Simulation summary

At the DFT (r2SCAN) level, a Ga atom (bonded to 4 O; 3.51 Å from the defect) at an O vacancy (charge 0; the missing O was bonded to 2 Ga and 1 Zn; nearest metals Ga at 1.7 Å, Zn at 1.7 Å, Ga at 2.4 Å, Ga at 3.2 Å and Ga at 3.5 Å) in amorphous GaZnO_x (Ga/Zn = 2/1) (remark: not checked against measurements; a learned potential made the glass; with the core hole its sign may differ) shows an initial-state chemical shift of the Ga 1s binding energy from its mean in the defect-free film of 0.14 eV and an initial-state Ga 1s core-level binding energy shift relative to the same atom in the defect-free structure of 0.12 eV.
According to HISS, Al_{C} in 4H-silicon carbide (space group P63mc) (at a cubic (k) C lattice site, total spin moment 2 μB in the +3 charge state and 1 μB in the +2 charge state) (remark: the spin is unsure; the same atoms are lower as another defect) has a configuration coordinate displacement ΔQ for the +3/+2 transition of 1.23 amu^½ Å and a largest atomic displacement between the +3 and +2 charge states of 0.17 Å.
According to r2SCAN+rVV10//rev-vdW-DF2, the dissociation of adsorbed CH2CNH into adsorbed CH2CN and H on Ni/Si-terminated NiSi(010) (b < a < c setting) (remark: not checked against measurements) has a reaction energy for separately adsorbed reactants and products of 0.33 eV.
According to r2SCAN+rVV10, the band of the bend of OH bonded to Hf (2 modes per cell) at the reacting site before the step Hf-O-H* + Ti(OMe)4 → Hf-O-Ti(OMe)3* + MeOH (earlier: HfCl4 binds at O-H and loses Cl as HCl, then H2O replaces the grafted group's Cl with OH, releasing HCl (three times)) on α-cristobalite SiO2(101) surface with 4.9 single silanol groups per nm² (in-plane cell area of 1.6 nm²) (remark: less sure, as it couples to atoms that were held) has a portion of the band attributable to the stated motion of 58 %.